Computed values

When a free-standing 0.87 nm thick (111) film of TiSi2 (Fddd) (with a the shortest axis and c the longest, 14 atomic layers, both faces Si-terminated and cut 0.28 Å above the next Si layer, with 4.4 O atoms/nm² adsorbed in an ordered layer on the top face) is calculated with PBEsol on rescaled r²SCAN geometries (remark: not checked against measurements; partly reconstructed from the ideal cut; for the clean film: partly reconstructed from the ideal cut), the adsorption energy per O atom relative to ½ O2 (negative = bound, no ZPE) is -3.86 eV.